Calculated properties

According to ωB97M-V//ωB97X-D3(BJ), gaseous Ga(Me-amd)2 (name: bis(N,N'-dimethylacetamidinato)gallium) (remark: not checked against measurements) has an AIE of 4.13 eV. According to ωB97M-V//ωB97X-D3(BJ), gaseous PdCp2 (name: bis(cyclopentadienyl)palladium) (remark: not checked against measurements; a ground state's spin is unsure; a structure keeps a stray imaginary mode) has an AIE of 6.03 eV. At the ωB97M-V//ωB97X-D3(BJ) level, gaseous Pd(Me-amd) (name: (N,N'-dimethylacetamidinato)palladium) (remark: not checked against measurements) shows an AIE of 6.65 eV. At the ωB97M-V//ωB97X-D3(BJ) level, gaseous WCl4(NEt2) (name: tetrachloro(diethylamido)tungsten) (remark: not checked against measurements) shows an AIE of 7.83 eV. At the PBE0-D3(BJ)//ωB97X-D3(BJ) level, gaseous BCl2(hmds) (name: (bis(trimethylsilyl)amino)dichloroborane) (remark: not checked against measurements) shows an AIE of 8.29 eV. According to r²SCAN-D4//ωB97X-D3(BJ), gaseous NiF(iPr-amd) (name: (N,N'-diisopropylacetamidinato)fluoronickel) (remark: not checked against measurements; a ground state's spin is unsure) has an AIE of 7.36 eV. According to CCSD(T)//ωB97X-D3(BJ), gaseous SeCl(NiPr2) (name: chloro(diisopropylamido)selenium) (remark: not checked against measurements; the ion is at best metastable) has an AIE of 7.88 eV. According to CCSD(T)//ωB97X-D3(BJ), gaseous GaMe2(nBu) (name: butyldimethylgallium) (remark: not checked against measurements) has an AIE of 8.09 eV. At the PBE0-D3(BJ)//ωB97X-D3(BJ) level, gaseous AlMe2(NC4H8) (name: dimethyl(pyrrolidino)aluminium) (remark: not checked against measurements) shows an AIE of 7.27 eV. According to ωB97M-V//ωB97X-D3(BJ), gaseous Se(NEtMe)2 (name: bis(ethylmethylamido)selenium) (remark: not checked against measurements; the ion is at best metastable) has an AIE of 7.12 eV. According to r²SCAN-D4//ωB97X-D3(BJ), gaseous WF5(NiPr2) (name: (diisopropylamido)pentafluorotungsten) (remark: not checked against measurements; the ion is at best metastable) has an AIE of 8.63 eV. At the ωB97M-V//ωB97X-D3(BJ) level, gaseous Se(NEt2)(OH) (name: (diethylamido)(hydroxo)selenium) (remark: not checked against measurements; the ion is at best metastable) shows an AIE of 7.57 eV. At the B2GP-PLYP-D3(BJ)//ωB97X-D3(BJ) level, gaseous SeMe(NiPr2) (name: (diisopropylamido)(methyl)selenium) (remark: not checked against measurements; the ion is at best metastable) shows an AIE of 6.93 eV. At the PBE0-D3(BJ)//ωB97X-D3(BJ) level, gaseous Cr(CO)4(NCMe) (name: (acetonitrile)tetracarbonylchromium) (remark: not checked against measurements; the double hybrid and the other functionals disagree; a ground state's spin is unsure) shows an AIE of 6.68 eV. At the ωB97M-V//ωB97X-D3(BJ) level, gaseous SbMe(NEt2) (name: (diethylamido)(methyl)antimony) (remark: not checked against measurements) shows an AIE of 6.28 eV.